Computed values

Sr2CoOsO6 [I4/m], (100) surface, ending in half a plane of O over half a plane of O and Sr2CoOsO2; DFT-r2SCAN; work function φ: 4.6 eV
Sr₂ZnO₃ [Pnma, No. 62], substitutional aluminum impurity at the zinc site (AlZn), in the growth that favours it most; r2SCAN with HSE06 band edges; formation energy (E_F = E_g/2): -0.12 eV
AgCuAl₂Te₄ [I-4, No. 82], copper vacancy (VCu); DFT-HSE06; (0/-) acceptor level above the valence band: 0.08 eV; (0/-) acceptor level below the conduction band: 2.04 eV
TiTaC₂ [P4/mmm, No. 123], dilute Si impurity; DFT-r2SCAN (remark: it replaces Ta; with a chemical potential of -1.51 eV for the replaced atom); ΔH_sol (elemental solute reference): 2.50 eV